Computed values

1. LaCuO3 (lanthanum copper oxide) (space group Imma, orthorhombic), neutral O vacancy (5-fold site), supercell of 40 atoms: SOGGA density of states within about 0.4 eV of the Fermi energy 0.258 states/eV per atom
2. intermetallic Ba5Pt2In (space group Fmmm, orthorhombic): optB88-vdW density of states within about 0.4 eV of the Fermi energy 0.737 states/eV per atom
3. IrGe4 (space group P3121): optPBE-vdW density of states within about 0.4 eV of the Fermi energy 0.244 states/eV per atom
4. ZrMo2N3 (zirconium molybdenum nitride) (space group P6_3/mcm, hexagonal), neutral Mo vacancy, supercell of 36 atoms: WC density of states within about 0.4 eV of the Fermi energy 0.398 states/eV per atom
5. Mg2Pt5Sb (magnesium platinum antimonide) (space group Pbam, orthorhombic), Sn atom occupying a Sb lattice site, site fraction 1/4: PBEsol density of states within about 0.4 eV of the Fermi energy 0.327 states/eV per atom
6. La8Ir3Te4Se (space group R-3m, rhombohedral), neutral Ir vacancy, supercell of 32 atoms: r2SCAN density of states within about 0.4 eV of the Fermi energy 0.741 states/eV per atom
7. Fe2Si3 (space group P-3m1), Ru substituting for Fe, 1 in 18: r2SCAN+rVV10 density of states within about 0.4 eV of the Fermi energy 0.576 states/eV per atom
8. Sr2Pd4SnSb3 (strontium palladium tin antimonide) (space group P-4m2, tetragonal), neutral Sb vacancy (5-fold site), supercell of 30 atoms: PBEsol density of states within about 0.4 eV of the Fermi energy 0.503 states/eV per atom